Computed values

## ordered In<sub>0.75</sub>Al<sub>0.25</sub>As<sub>0.25</sub>Sb<sub>0.75</sub> in Amm2, sulfur dopant on an arsenic site, on 1 of 4 sublattice sites
r2SCAN results
a-axis length: 4.501 Å
unit-cell edge length b: 9.002 Å
lattice constant c: 12.68 Å
mean dopant–neighbour distance over the 4 closest atoms: 2.683 Å
ΔV<sub>atom</sub>/V<sub>atom</sub>: 0.435 %

## orthorhombic LaO<sub>4</sub>Ta, carbon dopant on an oxygen site (site 1 of 4), 12.5% C-doped
HSE06 results
a-axis length: 4.034 Å
unit-cell edge length b: 14.68 Å
lattice constant c: 5.692 Å
mean dopant–neighbour distance over the 2 closest atoms: 2.087 Å
ΔV<sub>atom</sub>/V<sub>atom</sub>: 2.527 %

## Ti<sub>3</sub>Al<sub>2</sub> intermetallic in R-3m, hafnium dopant on a titanium site (next to 7 Al and 7 Ti), on 1 of 21 sublattice sites
r2SCAN results
a-axis length: 4.497 Å
lattice constant c: 14.26 Å
mean dopant–neighbour distance over the 14 closest atoms: 3.000 Å
ΔV<sub>atom</sub>/V<sub>atom</sub>: 0.889 %

## Hf<sub>2</sub>TaPt<sub>9</sub> intermetallic in P4/mmm, molybdenum dopant on a hafnium site, on 1 of 4 sublattice sites
r2SCAN results
a-axis length: 3.991 Å
lattice constant c: 11.96 Å
mean dopant–neighbour distance over the 12 closest atoms: 2.838 Å
ΔV<sub>atom</sub>/V<sub>atom</sub>: -0.390 %